Calculated properties

With HSE06 hybrid DFT, we obtain for the (10-11) surface of Sn4Ti6Hf in R-3m, no. 166 (14.3 Å slab) an electronic DOS in a window of about ±0.2 eV centered on the Fermi energy of 0.623 states/eV per atom.

Calculations on Sc6CuAuAl4 in I4/mmm with r2SCAN+SOC yield an average volume per atom of 18.9 Å³/atom.

With vdW-DF3-opt1, we obtain for the (100) surface of CsCaBr3 in Cmcm (8.6 Å film) (remark: doubtful: it includes the strain energy of another functional's geometry) a specific surface energy of 0.38 J/m2.

With r2SCAN meta-GGA, we obtain for a neutral Al vacancy in Ga3AlAsSb3 in P1 (32-atom cell, from the pure elements) a formation enthalpy of 2.57 eV.

Calculations on a (0001) film of MnIr2Al4 (about 13 Å thick (on the ordered crystal's own axes), with Sn for the outermost Al) with HSE06 hybrid DFT yield an electronic DOS in a window of about ±0.2 eV centered on the Fermi energy of 0.320 states/eV per atom, a degree of spin polarisation around E_F of -6.38 % and a largest local magnetic moment (spin contribution) of 3.929 Bohr magnetons.

With DFT (PBEsol), we obtain for a neutral Al vacancy (5-fold site) in CaPtAuAl2 in P4/nmm (30-atom cell) an electronic DOS in a window of about ±0.4 eV centered on the Fermi energy of 0.492 states/eV per atom.

Calculations on molybdenum-site vanadium in a sheet of MgTeMoO6 (1 of 4 replaced) with HSE06 hybrid DFT yield a computed largest gap near E_F of 2.841 eV, a computed HOMO-LUMO gap of 0.574 eV, a total spin magnetic moment of the cell of 1 Bohr magnetons and a largest local magnetic moment (spin contribution) of 0.483 Bohr magnetons.

With HSE12s, we obtain for the (100) surface of WU2 in I4/mmm, no. 139 (6.8 Å slab) (remark: doubtful: it includes the strain energy of another functional's geometry) a specific surface energy of 2.28 J/m2.

Calculations on Zn2Pt3V in P4/mmm, no. 123 with MACE-MPA-0 (machine-learned potential) yield a frequency of the lowest Γ-point optical mode (negative values denote imaginary frequencies) of 56.93 cm^-1.

Calculations on V_Cu^0 (site 4 of 5) in Bi3Sn3Cu5Au in P3m1, no. 156 (pure-element reservoirs, 36-atom supercell) with MACE-MPA-0 (machine-learned potential) yield a formation enthalpy of 0.32 eV.

With r2SCAN meta-GGA, we obtain for SrNiAl2 in R-3m an electronic DOS in a window of about ±0.4 eV centered on the Fermi energy of 0.639 states/eV per atom.

Calculations on the (100) surface of Cr2Zr3N5 in C2/m, no. 12 (4.4 Å slab) with HSE06 hybrid DFT yield a computed E_g of 0.00 eV.

With DFT (PBEsol), we obtain for Pb_Bi in Bi2CuZr6 in P-62m, no. 189 (25% Pb substitution) an electronic DOS in a window of about ±0.4 eV centered on the Fermi energy of 0.901 states/eV per atom.

With MS-B86bl, we obtain for Pd2Y3 in P4/mbm, no. 127 an electronic DOS in a window of about ±0.4 eV centered on the Fermi energy of 0.967 states/eV per atom.

With MACE-MPA-0 (machine-learned potential), we obtain for Sn2KRb3I12 in P1, no. 1 a compression modulus of 8 GPa.

With r2SCAN meta-GGA, we obtain for the (001) surface of low-temperature orthorhombic sodium cyanide in Pmmn, no. 59 (4.9 Å slab) a specific surface energy of 0.47 J/m2.